Simulation summary

Calculations on the (010) AgInMg2S4 surface (space group No. 8) (8.1 Å film) with r2SCAN+D4 yield an E_vac − E_CBM of 3.96 eV.

Calculations on Cr2ZrS4 (space group C2/m) with DFT (PBEsol) yield a net magnetization of 0.85 μB/atom.

With LDA (VWN), we obtain for a 2D sheet of ClSc (space group No. 166) (3 layers) a mean density of states in a window of roughly ±0.2 eV centred on EF of 1.826 states/eV per atom.

With DFT (r2SCAN), we obtain for the Se_I defect in ordered CsBr0.6I0.4 (space group No. 12) (1 in 6) a M_tot per cell of 1 μ_B and a maximum site-projected spin moment of 0.894 μ_B.

Calculations on CSi6V10 (space group No. 162) with hybrid DFT (HSE06) yield a mean density of states in a window of roughly ±0.4 eV centred on EF of 0.481 states/eV per atom.

Calculations on the La_V defect in A15 GeV3 (1 in 24) with hybrid DFT (HSE06) (remark: doubtful: the cell isn't fully relaxed) yield a mean density of states in a window of roughly ±0.4 eV centred on EF of 0.640 states/eV per atom.

Calculations on a (0001)-oriented surface of quartz (O2Si) (space group No. 154) (5.5 Å film) with HSE06@PBE yield a theoretical energy band gap of 5.50 eV. As measured, bulk O2Si (hexagonal, P3121) has a band gap of 8.9 eV (direct).

With WC, we obtain for the Nb_In defect (site 1 of 2) in InSb-IV (space group No. 63) (1 in 12) (remark: doubtful: a missing or small moment may come from starting with too little spin, or none) a mean density of states in a window of roughly ±0.4 eV centred on EF of 0.459 states/eV per atom.

Calculations on ZrSeTe (space group C2/m) with DFT (r2SCAN) yield a mean density of states in a window of roughly ±0.2 eV centred on EF of 0.078 states/eV per atom.

Calculations on a 2D sheet of SSb2Te2 (space group No. 166) (1 layer) with DFT (LDA) yield a heat of formation of -0.16 eV atom⁻¹.

With MACE-MPA-0 (machine-learned potential), we obtain for IrLiSnTi (space group No. 216) an average volume per atom of 15.6 Å³/atom.

With DFT (PBEsol), we obtain for a neutral Mg-on-Sr antisite in BaSrMgTaO6 (space group F-43m) (40-atom cell) a mean density of states in a window of roughly ±0.4 eV centred on EF of 0.712 states/eV per atom.

Calculations on In substituting for Al in Ag2TlAlS4 (space group I-4) (1 in 4) with DD-RSH-CAM (remark: doubtful) yield a theoretical largest energy gap near the Fermi level of 1.534 eV.

Calculations on ordered Ir2Te0.75S2.25 (space group No. 1) with optB88-vdW (remark: doubtful: it includes the strain energy of another functional's geometry) yield an energy of mixing ΔE_mix (reference states: Ir2S3 and Ir2Te3, both in space group Pbcn) of 122.2 meV atom⁻¹.

Calculations on the (100) Ru2Si2Zr surface (space group No. 139) (4.1 Å film) with DFT (PBEsol) yield a work function of 4.78 eV.

Calculations on the (101) Br4Cs2I2Tc surface (space group No. 139) (12.4 Å film) with MS-PBEl (remark: doubtful: it includes the strain energy of another functional's geometry) yield a surface energy of 0.02 J m-2.